DFT results

* HCOOH adsorbed on 4H-SiC(0001), with one H on each top Si atom, coverage 1.02 per nm², intact: rev-vdW-DF2//r2SCAN+rVV10 (remark: not checked against measurements) E_ad (negative values indicate attraction to the surface) -0.16 eV
* Cl/Si(100)-(2×1) (atomic adsorption, each dimer precovered with one NH2 and one H, all NH2 on one side of the row), coverage of 0.85 nm⁻²: RPBE-D3//r2SCAN+rVV10 (remark: not checked against measurements; a self-trapped state could be lower; the gap nearly closes, so it's sensitive to the cell and method; a bond of the surface opens) E_ad (negative values indicate attraction to the surface) -2.05 eV, energy of adsorption from half an isolated Cl2 molecule -0.75 eV
* ZrCl4 on the dehydroxylated, siloxane-bridged α-quartz SiO2(0001) surface, molecular adsorption, coverage 0.70 nm⁻²: HSE06-D3//r2SCAN+rVV10 (remark: not checked against measurements) E_ad (negative values indicate attraction to the surface) -0.57 eV
* SiMe3(NMe2) adsorbed on hydroxylated monoclinic HfO2(-111), with 2.3 terminal OH and 2.3 bridging OH per nm², coverage 0.76 per nm², intact: RPA@PBEsol//r2SCAN+rVV10 (remark: not checked against measurements) E_ad (negative values indicate attraction to the surface) -0.99 eV
* WCl5 adsorbed on the bare (111) facet of Rh, molecular adsorption, coverage 1.01 nm⁻²: r2SCAN+rVV10 (remark: this method missed its lab check; the clean slab may have lower forms; at best metastable, as a reacted form is lower in r2SCAN+rVV10) E_ad (negative values indicate attraction to the surface) -4.59 eV
* OCH3 adsorbed on hydroxylated α-Al2O3(0001), with 15.3 bridging OH per nm², coverage 0.73 per nm², intact: HSE06-D3//r2SCAN+rVV10 (remark: not checked against measurements) E_ad (negative values indicate attraction to the surface) -0.46 eV
* SiH3F adsorbed on W(110): optB88-vdW//rev-vdW-DF2 (remark: the same calculation in rev-vdW-DF2 missed its lab check) adsorption energy, with more negative values meaning stronger binding -2.49 eV, ΔE_f (vs. HF(g), SiH4(g), H2(g)) -3.65 eV
* AlCl3 adsorbed on the bare (111) facet of Cu, molecular adsorption, coverage 1.14 nm⁻²: rev-vdW-DF2 (remark: the same calculation in r2SCAN+rVV10 missed its lab check; counts from the monomer, though the vapour can be largely dimers) E_ad (negative values indicate attraction to the surface) -1.29 eV
* SiH4 adsorbed on Si-precovered Ir(111) with 7.8 Si atoms per nm², supercell area of 1.03 nm²: optB88-vdW//rev-vdW-DF2 (remark: the same calculation in rev-vdW-DF2 missed its lab check on clean surfaces) adsorption energy, with more negative values meaning stronger binding -0.27 eV
* C2H6 adsorbed on fluorinated rutile TiO2(110), with 5.2 terminal F and 5.2 bridging F per nm², coverage 0.87 per nm², intact: rev-vdW-DF2//r2SCAN+rVV10 (remark: not checked against measurements; depends on the slab's thickness; the surface is metastable, as it has a lower form) E_ad (negative values indicate attraction to the surface) -0.17 eV
* CH3Cl adsorption on Ni-terminated δ-Ni2Si(100), axes ordered b < a < c: rev-vdW-DF2 (remark: this method missed its lab check) adsorption energy, with more negative values meaning stronger binding -0.78 eV, ΔE_f (vs. CH4(g), HCl(g), H2(g)) 0.07 eV
* SOCl2 adsorbed on Si0.5Ge0.5(100)-(2×1), with one H on each dimer atom, coverage 0.82 per nm², intact: ωB97M-V//r2SCAN+rVV10 (remark: not checked against measurements; one random arrangement of the alloy; at best metastable, as a reacted form is lower in r2SCAN+rVV10) E_ad (negative values indicate attraction to the surface) -0.42 eV